Computed values

AlAs4Ga5P2 in R3, +3.6% axial strain in the [1-100] direction
functional: DFT-PBEsol
remark: without LO-TO splitting
highest-frequency Γ mode without LO–TO splitting: 401 cm⁻¹

ordered Si0.5Ge0.5 in P3m1
functional: DFT-PBEsol
lowest Γ-point phonon frequency excluding acoustic modes (imaginary reported as negative): 56.50 cm⁻¹